{"formula": "Sn2HfS6", "sg": "No. 12", "xc": "PBE+D3(BJ)", "length of lattice vector a [Å]": 13.17, "unit-cell parameter b [Å]": 3.638, "lattice parameter c [Å]": 8.687}
{"formula": "NiCoFe2", "sg": "No. 25", "xc": "DFT-PBEsol", "length of lattice vector a [Å]": 3.468, "unit-cell parameter b [Å]": 4.971, "lattice parameter c [Å]": 7.502}
{"formula": "RbBr", "sg": "P4/mmm", "case": "Se substituting for Br, under +1% of biaxial strain in the (001) plane, 6.25% Se", "xc": "DFT (LDA)", "length of lattice vector a [Å]": 4.007, "lattice parameter c [Å]": 3.919, "average nearest-neighbor distance at the 8-coordinate dopant site [Å]": 3.456, "relative change in volume per atom [%]": -0.899}
{"formula": "AlGa2ScO6", "sg": "No. 146", "case": "substitutional indium impurity at the gallium site (InGa) (site 2 of 2), 1 of 8 replaced", "xc": "DFT-PBEsol", "length of lattice vector a [Å]": 5.076, "lattice parameter c [Å]": 13.52, "average nearest-neighbor distance at the 6-coordinate dopant site [Å]": 2.142, "relative change in volume per atom [%]": 2.179}
{"formula": "AlCuNi", "sg": "No. 156", "xc": "DFT-PBE", "length of lattice vector a [Å]": 2.685, "lattice parameter c [Å]": 6.039}
{"formula": "NbTaO5", "sg": "No. 25", "case": "substitutional molybdenum impurity at the niobium site (MoNb) (site 1 of 2), 1 of 4 replaced", "xc": "DFT-PBE", "length of lattice vector a [Å]": 3.851, "unit-cell parameter b [Å]": 7.462, "lattice parameter c [Å]": 6.213, "average nearest-neighbor distance at the 5-coordinate dopant site [Å]": 1.923, "relative change in volume per atom [%]": -0.219}
{"formula": "SiSe2", "sg": "C2/c", "xc": "rev-vdW-DF2", "length of lattice vector a [Å]": 11.12, "unit-cell parameter b [Å]": 5.971, "lattice parameter c [Å]": 5.897}
{"formula": "ordered Hf0.5Zr0.5N", "sg": "No. 123", "xc": "DFT-PBE", "length of lattice vector a [Å]": 3.228, "lattice parameter c [Å]": 4.574, "calculated density [g/cm3]": 10.37, "mean nearest-neighbour distance [Å]": 2.283, "shortest interatomic distance d_min [Å]": 2.283}